Calculations on SrPd4In2Ga (space group R-3m) with r²SCAN yield a ⟨V_Bader⟩(Sr) of 20.1 Å^3, a ⟨V_Bader⟩(Pd) of 21.8 Å^3, a ⟨V_Bader⟩(In) of 20.0 Å^3 and a ⟨V_Bader⟩(Ga) of 12.5 Å^3.
Calculations on RbK2Te3 (space group Cmcm) with r2SCAN+rVV10 yield a ⟨V_Bader⟩(Rb) of 32.2 Å^3, a ⟨V_Bader⟩(K) of 24.6 Å^3 and a ⟨V_Bader⟩(Te) of 55.3 Å^3.
With r²SCAN, we obtain for La6InGa5 (space group Immm) a ⟨V_Bader⟩(La) of 25.1 Å^3, a ⟨V_Bader⟩(In) of 32.5 Å^3 and a ⟨V_Bader⟩(Ga) of 29.6 Å^3.
Calculations on LiZnI3 (space group P-1) with r2SCAN+rVV10 yield a ⟨V_Bader⟩(Li) of 4.1 Å^3, a ⟨V_Bader⟩(Zn) of 15.5 Å^3 and a ⟨V_Bader⟩(I) of 52.3 Å^3.
With r²SCAN, we obtain for CaCuAl3 (space group I4mm) a ⟨V_Bader⟩(Ca) of 14.1 Å^3, a ⟨V_Bader⟩(Cu) of 27.3 Å^3 and a ⟨V_Bader⟩(Al) of 17.7 Å^3.
Calculations on La2ScPt3Si4 (space group P-4m2) with r²SCAN yield a ⟨V_Bader⟩(La) of 20.9 Å^3, a ⟨V_Bader⟩(Sc) of 11.1 Å^3, a ⟨V_Bader⟩(Pt) of 25.2 Å^3 and a ⟨V_Bader⟩(Si) of 16.0 Å^3.
Calculations on Ca2InSn (space group P21/m) with r²SCAN yield a ⟨V_Bader⟩(Ca) of 16.5 Å^3, a ⟨V_Bader⟩(In) of 43.2 Å^3 and a ⟨V_Bader⟩(Sn) of 47.0 Å^3.
Calculations on TiNbRu2 (space group P4/mmm) with r²SCAN yield a ⟨V_Bader⟩(Ti) of 9.1 Å^3, a ⟨V_Bader⟩(Nb) of 13.4 Å^3 and a ⟨V_Bader⟩(Ru) of 18.9 Å^3.
Calculations on AgSnSbTe3 (space group P21/m) with r2SCAN+rVV10 yield a ⟨V_Bader⟩(Ag) of 20.1 Å^3, a ⟨V_Bader⟩(Sn) of 26.2 Å^3, a ⟨V_Bader⟩(Sb) of 25.4 Å^3 and a ⟨V_Bader⟩(Te) of 36.2 Å^3.
Calculations on Sc2Cu3Ga4 (space group Cmce) with r²SCAN yield a ⟨V_Bader⟩(Sc) of 11.8 Å^3, a ⟨V_Bader⟩(Cu) of 15.3 Å^3 and a ⟨V_Bader⟩(Ga) of 17.5 Å^3.
With r2SCAN+rVV10, we obtain for C5H3CuN5O2 (space group C2/c) a ⟨V_Bader⟩(Cu) of 9.3 Å^3, a ⟨V_Bader⟩(C) of 8.3 Å^3, a ⟨V_Bader⟩(O) of 16.9 Å^3, a ⟨V_Bader⟩(N) of 13.6 Å^3 and a ⟨V_Bader⟩(H) of 5.6 Å^3.
Calculations on Sc5Sb (space group Cmmm) with r²SCAN yield a ⟨V_Bader⟩(Sc) of 19.4 Å^3 and a ⟨V_Bader⟩(Sb) of 40.1 Å^3.
Calculations on La6RhIr2N (space group R3) with r²SCAN yield a ⟨V_Bader⟩(La) of 26.4 Å^3, a ⟨V_Bader⟩(Rh) of 31.4 Å^3, a ⟨V_Bader⟩(Ir) of 36.3 Å^3 and a ⟨V_Bader⟩(N) of 17.3 Å^3.
Calculations on CsPuIrO6 (space group C2/m) with r2SCAN+U yield a ⟨V_Bader⟩(Cs) of 38.0 Å^3, a ⟨V_Bader⟩(Pu) of 14.8 Å^3, a ⟨V_Bader⟩(Ir) of 10.8 Å^3 and a ⟨V_Bader⟩(O) of 14.7 Å^3.
Calculations on Sc2Au (space group Pnma) with r²SCAN yield a ⟨V_Bader⟩(Sc) of 12.7 Å^3 and a ⟨V_Bader⟩(Au) of 38.4 Å^3.
Calculations on CsGeBrF2 (space group P21/m) with r2SCAN+rVV10 yield a ⟨V_Bader⟩(Cs) of 37.6 Å^3, a ⟨V_Bader⟩(Ge) of 20.9 Å^3, a ⟨V_Bader⟩(Br) of 38.1 Å^3 and a ⟨V_Bader⟩(F) of 17.4 Å^3.
With r²SCAN, we obtain for Li2U3O7(PO4)2 (space group I41/amd) a ⟨V_Bader⟩(Li) of 3.4 Å^3, a ⟨V_Bader⟩(U) of 15.0 Å^3, a ⟨V_Bader⟩(P) of 2.8 Å^3 and a ⟨V_Bader⟩(O) of 17.2 Å^3.
With r2SCAN+rVV10, we obtain for Rb3TlTh2S6 (space group C2/m) a ⟨V_Bader⟩(Rb) of 28.6 Å^3, a ⟨V_Bader⟩(Tl) of 31.3 Å^3, a ⟨V_Bader⟩(Th) of 21.6 Å^3 and a ⟨V_Bader⟩(S) of 34.2 Å^3.
Calculations on Y2MnNi3As4 (space group P-4m2) with r²SCAN yield a ⟨V_Bader⟩(Y) of 15.3 Å^3, a ⟨V_Bader⟩(Mn) of 12.8 Å^3, a ⟨V_Bader⟩(Ni) of 13.6 Å^3 and a ⟨V_Bader⟩(As) of 20.2 Å^3.
With r²SCAN, we obtain for Mg6Pd2In (space group Immm) a ⟨V_Bader⟩(Mg) of 8.5 Å^3, a ⟨V_Bader⟩(Pd) of 41.2 Å^3 and a ⟨V_Bader⟩(In) of 48.6 Å^3.
With r²SCAN, we obtain for Ti3Pd2Al3 (space group Immm) a ⟨V_Bader⟩(Ti) of 12.1 Å^3, a ⟨V_Bader⟩(Pd) of 20.5 Å^3 and a ⟨V_Bader⟩(Al) of 15.7 Å^3.
With r²SCAN, we obtain for Ni7Ge4 (space group P-6m2) a ⟨V_Bader⟩(Ni) of 11.1 Å^3 and a ⟨V_Bader⟩(Ge) of 13.9 Å^3.
Calculations on Cu5AuZnGa2 (space group Cmc21) with r²SCAN yield a ⟨V_Bader⟩(Cu) of 12.4 Å^3, a ⟨V_Bader⟩(Au) of 20.2 Å^3, a ⟨V_Bader⟩(Zn) of 13.6 Å^3 and a ⟨V_Bader⟩(Ga) of 13.5 Å^3.
Calculations on In3AsSe2S (space group Pmn21) with r2SCAN+rVV10 yield a ⟨V_Bader⟩(In) of 21.3 Å^3, a ⟨V_Bader⟩(As) of 31.7 Å^3, a ⟨V_Bader⟩(Se) of 35.9 Å^3 and a ⟨V_Bader⟩(S) of 31.5 Å^3.